pristine (-111) facet of m-HfO2, intact adsorbed CoCp(CO)2, coverage = 0.76/nm2
functional: r²SCAN on r²SCAN+rVV10 geometries
E_vac(with adsorbate) − E_vac(without adsorbate): -0.26 eV

bare anatase-phase TiO2 (101) substrate, intact adsorbed GaMe3, coverage = 0.86/nm2
functional: r²SCAN on r²SCAN+rVV10 geometries
E_vac(with adsorbate) − E_vac(without adsorbate): 0.11 eV

bare hexagonal La2O3(0001), reacted hexafluorobutadiene (split into 3 × F (on La) and C4F3 (on La and O)), coverage 0.83 per nm²
functional: r²SCAN on r²SCAN+rVV10 geometries
remark: other products may be lower
E_vac(with adsorbate) − E_vac(without adsorbate): 0.59 eV

Si0.5Ge0.5(100)-(2×1), with one Cl on each dimer atom, reacted ZnEt2 (split into C2H5ClZn (with Cl from the slab, on Cl) and C2H5 (on Ge)), coverage 0.82 per nm²
functional: r²SCAN on r²SCAN+rVV10 geometries
remark: one random arrangement of the alloy; other products may be lower
E_vac(with adsorbate) − E_vac(without adsorbate): -0.65 eV

Ge(100)-(2×1) with every dimer capped by one OH and one H, the OH groups aligned on one side of the row, reacted CO (turned into CHO2 (with OH from the slab, on Ge)), coverage = 0.78/nm2
functional: r²SCAN on r²SCAN+rVV10 geometries
remark: other products may be lower
E_vac(with adsorbate) − E_vac(without adsorbate): 0.01 eV

amorphous Si3N4 surface bearing 4.3 F nm⁻² and 4.3 NH nm⁻², reacted CO (inserted into a surface Si-N bond), coverage = 0.86/nm2
functional: r²SCAN on r²SCAN+rVV10 geometries
remark: one small patch, and a learned potential made the glass; the surface is metastable, as it has a lower form; other products may be lower
E_vac(with adsorbate) − E_vac(without adsorbate): 0.54 eV

α-quartz SiO2(10-10) bearing 7.6 vicinal Si-OH per nm², reacted atomic O (turned into HO2 (with OH from the slab, on Si)), coverage = 0.76/nm2
functional: r²SCAN on r²SCAN+rVV10 geometries
remark: other products may be lower
E_vac(with adsorbate) − E_vac(without adsorbate): 0.09 eV

pristine (-111) facet of m-ZrO2, adsorbed atomic O, coverage = 0.75/nm2
functional: r²SCAN on r²SCAN+rVV10 geometries
E_vac(with adsorbate) − E_vac(without adsorbate): 0.08 eV